With r2SCAN+rVV10, we obtain for the zinc-blende lithium bromide(210) surface an E_surf of 0.37 J/m2. Calculations on the (10-14) surface of MgHgTe2 in R3m with r2SCAN+rVV10 yield an E_surf of 0.40 J/m2. Calculations on the (001) surface of CuNbS3 in Pnma with r2SCAN meta-GGA yield an E_surf of 0.06 J/m2. Calculations on the orthorhombic TaNb2MoIr2Pt6(113) surface in Pmm2 with r2SCAN meta-GGA yield an E_surf of 2.49 J/m2. With r2SCAN+rVV10, we obtain for the monoclinic tantalum oxide tribromide(100) surface in C2/m an E_surf of 0.15 J/m2. With r2SCAN meta-GGA, we obtain for the orthorhombic Li2HgAl2S5(510) surface in C222_1 an E_surf of 0.53 J/m2. With r2SCAN+rVV10, we obtain for the (101) surface of Cd2GeTe4 in I-4 (remark: may be polar) an E_surf of 0.54 J/m2. Calculations on the (10-13) surface of CaMgCu2P2 in P-3m1 with r2SCAN+rVV10 yield an E_surf of 1.13 J/m2. With r2SCAN+rVV10, we obtain for the (110) surface of Ag2ZnSnS4 in Pc an E_surf of 0.42 J/m2. Calculations on the (001) surface of Pt6Al3Ge2Si in P21 with DFT (PBEsol) yield an E_surf of 1.61 J/m2. Calculations on the sulvanite-type copper vanadium telluride(311) surface with r2SCAN meta-GGA (remark: may be polar) yield an E_surf of 0.53 J/m2. Calculations on the monoclinic HfNb3Se2(001) surface in C2/m with r2SCAN+rVV10 yield an E_surf of 0.59 J/m2. With r2SCAN meta-GGA, we obtain for the monoclinic K4Sc14S21(001) surface in Cm an E_surf of 0.36 J/m2. With r2SCAN meta-GGA, we obtain for the hexagonal LaNiIn(10-10) surface in P-62m (no spin) an E_surf of 1.15 J/m2. Calculations on the orthorhombic LiGdSi2N4(201) surface in Pca2_1 with r2SCAN meta-GGA (remark: may be polar) yield an E_surf of 1.80 J/m2. Calculations on the cubic Fe6CuAlC(211) surface in F-43m with r2SCAN meta-GGA yield an E_surf of 2.21 J/m2.